Q: What does r2SCAN+D3(BJ) give for BaCaH₂O₂At₂ (space group Cm, No. 8)?
A: The enthalpy of formation is -2.04 eV atom⁻¹.

Q: What does TM give for Zn3TeS2 (space group I212121) (remark: doubtful: it includes the strain energy of another functional's geometry)?
A: The enthalpy of formation is -0.47 eV atom⁻¹.

Task: estimate the DFT (PBEsol) result for LaHf₂Zn (space group P4/mmm, No. 123).
Answer: enthalpy of formation 0.04 eV atom⁻¹

Q: What does DFT (r2SCAN) give for Nb₄Li₃ (space group P6/mmm, No. 191)?
A: The enthalpy of formation is 0.43 eV atom⁻¹.

Task: estimate the DFT (PBEsol) result for KCd₂GaSe₄ (space group I-4, No. 82).
Answer: enthalpy of formation -0.62 eV atom⁻¹

Q: What does DFT (PBEsol) give for PbCdSTe (space group P3m1, No. 156)?
A: The enthalpy of formation is -0.32 eV atom⁻¹.

Q: What does PET-OMAD-S (machine-learned potential) give for SrInAlTeSe₃ (space group Aem2, No. 39)?
A: The enthalpy of formation is -1.02 eV atom⁻¹.

Q: What does hybrid DFT (HSE06) give for Cs2NaIrF6 (space group Fm-3m)?
A: The enthalpy of formation is -2.45 eV atom⁻¹.

Q: What does DFT (r2SCAN) give for CaRhGa (space group P4/nmm, No. 129)?
A: The enthalpy of formation is -0.76 eV atom⁻¹.

Task: estimate the DFT (PBEsol) result for strontium carbonate (SrCO₃) (space group R3m, No. 160).
Answer: enthalpy of formation -2.34 eV atom⁻¹
When SrCO3 (Pnma) is measured, the formation enthalpy is -290.9 kcal/mol (298 K).

Task: estimate the revTPSS result for PtSiP₂ (space group P-4m2, No. 115).
Answer: enthalpy of formation -0.23 eV atom⁻¹

Task: estimate the AM05 result for Zr3NbAg2 (space group P4/mmm) (remark: doubtful: it includes the strain energy of another functional's geometry).
Answer: enthalpy of formation -0.03 eV atom⁻¹

Q: What does hybrid DFT (HSE06) give for Tl₂SBr₃Cl₃ (space group Fmm2, No. 42)?
A: The enthalpy of formation is -0.47 eV atom⁻¹.

Task: estimate the DFT (r2SCAN) result for Ba4Ra2As3I3 (space group P-1).
Answer: enthalpy of formation -1.78 eV atom⁻¹

Q: What does DFT (r2SCAN) give for MgScCu₂Ga₂ (space group P-3m1, No. 164)?
A: The enthalpy of formation is -0.39 eV atom⁻¹.

Task: estimate the DFT (PBEsol) result for Sn₅GeSi₂C₂ (space group Cm, No. 8).
Answer: enthalpy of formation 0.50 eV atom⁻¹